Simulation summary

Calculations on a near-interface N DB (backed by 2 Si) in the SiO2/Si3N4 stack (4.9 Å into the amorphous Si3N4 from interface 1, total charge +1, reaction: N-H → bare N + H on a nearby anion) with HISS (remark: one path at one site in one model; may include a change elsewhere in the stack; the products have a lower arrangement; not checked against measurements) yield an energy of the final state relative to the neutral passivated site alone and a hole at the valence edge of amorphous Si3N4 of 1.00 eV.